- In_Hf defect near the interface between amorphous HfO2 and the amorphous InGaZn4O7 beneath it, 0.6 Å from interface 2 in a-HfO2, coordinated by 7 O: HSE06 (remark: one site in one model) net spin polarization N↑ − N↓ in charge state +1 0.00 Bohr magnetons, d(In–O), shortest bond of the In atom, q = +1 2.081 Å, IAO partial charge on In (charge state +1) 1.14 e
- Pt/Ti(0001) (single adatom, 3% biaxial tensile strain): GGA-PBEsol distance to the closest Ti atom at the energetically most favorable site 2.45 Å, vertical distance above the outermost atom of the clean surface, at the minimum-energy site 1.71 Å, adatom local spin magnetic moment, magnitude, by Hirshfeld analysis at the energetically most favorable site 0.00 Bohr magnetons